Calculated properties

Within HISS, Pt substituting for Zr (PtZr) in monoclinic zirconia (net spin 0 μB at charge -2 and 1 μB at charge -3) (remark: one charge is never the lowest (negative U); this method missed its lab check) is found to have a transition level above valence band (-2/-3) of 5.79 eV and a transition level below conduction band (-2/-3) of 0.35 eV. Within a mean-field microkinetic model on r2SCAN+rVV10//rev-vdW-DF2 (worse than guessing on published processes), plasma-free ALD of ruthenium on (10-11)-oriented ruthenium (first pulse Ru(C6H6)(chd), second pulse NH3) (doses: 10 Pa for 2 s then 100 Pa for 10 s, with 5 s purges, chd: 1,3-cyclohexadiene) (remark: this model missed its lab check; the model has no sink for the precursor's carbon, so any that stays limits growth; unlimited, CVD-like growth from an endless supply of gas, with solid C favoured; not yet steady) is found to have a net Ru growth per cycle (100 °C) of 0.23 atoms/nm². Within HSE06 on r2SCAN geometries, an O atom (bonded to 3 In and 1 Zn; 2.86 Å from the defect) at interstitial H (charge -1; as H on metal; nearest metals In at 1.8 Å, Zn at 2.0 Å, Ga at 2.7 Å, In at 2.8 Å and Zn at 2.9 Å) in amorphous In-Ga-Zn oxide (In:Ga:Zn = 3:1:2) (remark: such values missed their lab check; a learned potential made the glass; usually not the lowest form at this charge; includes a lasting rearrangement of the glass) is found to have a quadrupole coupling C_Q of ¹⁷O of 1.74 MHz. the gas-phase dissociative ionization e⁻ + HfEt(NMe2) → HfEt + NMe2⁺ (rearranged) + 2 e⁻ was studied in ωB97M-V//ωB97X-D3(BJ) (remark: not checked against measurements; the spin-orbit correction may lower a closed shell slightly too much), where its thermochemical threshold energy at 0 K equals 9.69 eV. gaseous TaCl4(OSiMe3) (name: tetrachloro(trimethylsiloxo)tantalum) was studied in G0W0@ωB97X-D3(BJ)//ωB97X-D3(BJ) (remark: not checked against measurements), where its binding energy of occupied level 19 (counted from the highest, with levels of like energy grouped) equals 22.7 eV, its binding energy of occupied level 20 (counted from the highest, with levels of like energy grouped) equals 23.6 eV, its binding energy of occupied level 21 (counted from the highest, with levels of like energy grouped) equals 24.4 eV, its binding energy of occupied level 22 (counted from the highest, with levels of like energy grouped) equals 25.2 eV and its binding energy of occupied level 23 (counted from the highest, with levels of like energy grouped) equals 30.5 eV. Within ωB97M-V//ωB97X-D3(BJ), the insertion AlF3(g) + GeH2(g) → Al(GeH2F)F2(g) is found to have a Eckart tunneling factor at the highest transition state (100 °C) of 1, a Eckart tunneling factor at the highest transition state (200 °C) of 1, a Eckart tunneling factor at the highest transition state (300 °C) of 1 and a Eckart tunneling factor at the highest transition state (400 °C) of 1. A surface O atom (bonded to 2 Hf, and to Si of the adsorbate; 0.2 Å below the adsorbate-free surface's top heavy atom; one of 2 alike) beside intact adsorbed Si2Cl6 on pristine (001) facet of m-HfO2 (coverage 0.95 per nm²) was studied in r2SCAN+rVV10 (remark: the surface is metastable, as it has a lower form; at best metastable, as a reacted form is lower), where its shortest bond length O-Hf equals 2.16 Å, its longest bond length O-Hf equals 2.44 Å and its bond length O-Si (to the adsorbate) equals 1.79 Å. P-4m2 Si3Ge with 1.9×10²⁰ Ga atoms/cm³ occupying 1.56% of the Ge positions (ordered alloy, periodic array of neutral dopants, at the undoped r2SCAN lattice, no spin-orbit coupling) was studied in TASK on r2SCAN geometries (remark: not checked against measurements), where its number of free holes per dopant equals 1. Within r2SCAN, an extra Rh atom in amorphous Na2Si2O5 (charge -1, mean over cells' lowest sites) (remark: this method missed its lab check; a learned potential made the glass) is found to have a distance from Rh to its nearest atom of 2.03 Å. Within rev-vdW-DF2, O diffusion along the coherent interface of Cu(111) with two sheets of h-BN (matched at 1:1 surface cells, rotated by 0°, BN strained by 0.7% and 0.7%) (remark: the same calculation in r2SCAN missed its lab check; an idealized interface) is found to have a segregation energy from its most stable site in bulk Cu (negative if bound) of -1.84 eV. The reaction B-O + H2 → B-H + H-O of one molecule with one B-O bond in borosilicate glass with a 4:15 molar ratio of boron to silicon (model composition Si30B8O72) (at one 1.37 Å bond picked for a low transition state, with the attacked B bonded to 3 O, and the leaving O to 1 B and 1 Si at an angle of 124° to the bond) was studied in PBE0-D3(BJ) on r2SCAN+rVV10 geometries (remark: the glass is a bond-switching model), where its calculated gap of the cell at Γ (before the molecule comes) equals 8.24 eV, its calculated gap of the cell at Γ (with the molecule beside it, before it reacts) equals 8.30 eV, its calculated gap of the cell at Γ (at the transition state) equals 8.04 eV and its calculated gap of the cell at Γ (in the product) equals 8.06 eV. The band of the Si-O stretch of OH bonded to Si (mixed with the motion of the slab's own bonds; one mode per cell) at the reacting site after the step O-HfCl3* + H2 → O-HfHCl2* + HCl (earlier: HfCl4 binds at O-H and loses Cl as HCl) on (101) surface of α-cristobalite SiO2 with 4.9 Q³ silanols/nm² (1.6 nm² cell) was studied in PBEsol (remark: not checked against measurements; the product may have lower forms; rough, from few k-points), where its infrared intensity (per cell, summed over both in-plane directions) equals 34 km/mol. Within PBEsol on r2SCAN+rVV10 geometries, V_Al at a (21-30) 180° domain wall in wurtzite AlN (an IDB* with a kink every 2½ cells, whose step moves those kinks, charge -3, one defect per 123 Å² of wall) (remark: not checked against measurements; uncorrected for its images' field, which can attract the wall) is found to have a size of its energy difference between the two domains of 0.000 eV. the third intermediate in the aqueous cleavage of the Si-O bond of SiF3-OAl(OH)3⁻ (a cluster model of a silicate of Al) by water (3 further explicit waters, in pure water, associative path; at this point: adduct) was studied in ωB97M-V/SMD//B3LYP-D4, where its Si-O Wiberg bond order (bond to the leaving group) equals 0.58, its intrinsic atomic orbital charge on the central Si equals 2.02 e and its intrinsic atomic orbital charge on the leaving O equals -0.88 e. Within CCSD(T)//ωB97X-D3(BJ), the vapor-phase ligand metathesis of MoH3Cl2 with SiH4 giving MoH4Cl and SiH3Cl (remark: not checked against measurements; the saddle lies below the separated products; a lower saddle may exist; its basis overbinds saddles with such heavy atoms, so the barrier is probably too low) is found to have an activation enthalpy at 298 K (from separated reactants, doublet path) of 57.7 kJ/mol. Y on Ti's site in anatase TiO2 [I41/amd] (charge 0, spin 1/2, about C2v symmetry, nucleus: O with 3 Ti at 1.91 to 2.00 Å, 2.67 Å from the atom with the most spin, mean of 4 alike) was studied in r2SCAN on HSE06 geometries (remark: a lower, rearranged state exists; in a test radical the isotropic part was over 25% off the all-electron value), where its isotropic ¹⁷O hyperfine coupling a equals -11.8 MHz and its axial ¹⁷O hyperfine coupling b (A∥ = a + 2b) equals -7.98 MHz. the bond-breaking step HCOOH* → COOH* + hydrogen adatom on rhodium (211) with a preadsorbed CO density of 9.4 nm⁻² (1.07 nm² cell) was studied in RPBE//rev-vdW-DF2 (remark: the barrier may be too high, as the path starts above the reactants' lowest state), where its energy of the transition state less that on the clean surface, both relative to the gas equals 1.70 eV. An O atom (neighbours Ga at 1.82 Å (which has 5 O), Zn at 1.91 Å (4 O), In at 2.10 Å (6 O)) in a-InGaZnO (In:Ga:Zn = 1:1:4) (defect-free, quenched sample 6, 1 eV broadening, energy scale calibrated to ZnO's measured peak) was studied in r2SCAN with half a core hole (remark: not checked against measurements; a learned potential made the glass), where its peak cross-section of the O K-edge absorption (1st of 4 peaks) equals 1.04 Mb, its peak cross-section of the O K-edge absorption (2nd of 4 peaks) equals 0.94 Mb, its peak cross-section of the O K-edge absorption (3rd of 4 peaks) equals 0.53 Mb and its peak cross-section of the O K-edge absorption (4th of 4 peaks) equals 0.49 Mb. Within rev-vdW-DF2, SiH3CH3* → SiH2CH3* + H* on Co/Si-terminated CoSi(100) with 3.2 Me-amd per nm² (1.56 nm² cell, Me-amd: N,N'-dimethylacetamidinate) (remark: not checked against measurements; it may split as it lands; the layer rearranges into a lower form than its reference; the layer has a lower arrangement that the search missed) is found to have a reaction energy (each species adsorbed separately) of -0.13 eV. Within r2SCAN, an O atom (bonded to 3 In and 1 Zn; 3.93 Å from the defect) at an O vacancy with one H 2.0 Å away (charge -1; as H on metal; the missing O was bonded to 3 In and 1 Ga; the metals nearest to the vacant site are Ga at 1.8 Å, In at 1.8 Å, In at 2.2 Å, In at 2.4 Å and Ga at 3.8 Å) in a-InGaZnO (In:Ga:Zn = 3:2:1) (remark: such values missed their lab check; a learned potential made the glass; it may ionize in a larger cell; metals trap two of the electrons, and in HSE06 such forms are almost never as stable as charge +1) is found to have a quadrupole coupling C_Q of ¹⁷O of 3.15 MHz and a field-gradient asymmetry η of 0.24. Cu_Si near the SiO2/Si(001) interface (3.6 Å into the Si from interface 1) was studied in TASK (remark: one site in one model), where its transition level above valence band of Si (0/-1) equals 0.09 eV. Within binary-encounter-Bethe (BEB) theory on Hartree-Fock orbitals with an ωB97M-V threshold, gaseous PH2(CF3) (name: (trifluoromethyl)phosphine) (remark: this method missed its lab check) is found to have a peak total electron-impact ionization cross section of 7.75 Å². interstitial H near the interfaces of the ZrO2/SiO2/Si(001) structure (0.4 Å into the amorphous ZrO2 from interface 2, the first interface of SiO2 with ZrO2, bonded to 1 O at charge +1, bonded to 2 Zr at charge -1, Fermi level at the VBM of Si, against H2 molecules) was studied in r2SCAN (remark: one site in one model; the H stays a proton, with its electrons on the stack's own atoms; not checked against measurements), where its formation energy (charge 0) equals 1.22 eV. O_i migration in tantalum nitride (TaN) [P-62m] (on the way O takes a site of N and pushes that atom out, in the fastest direction, within the (001) plane, under 1 bar each of H2O and H2, as if the solution stayed dilute and no compound formed) was studied in r2SCAN+rVV10 + harmonic transition-state theory on rescaled r2SCAN geometries and vibrations (remark: not checked against measurements; a lower path may have been missed; beyond the dilute limit, so only a formal value), where its log10 of the permeability in atoms/(m s) (100 °C) equals -44.6, its log10 of the permeability in atoms/(m s) (400 °C) equals -15.3 and its log10 of the permeability in atoms/(m s) (800 °C) equals -1.6.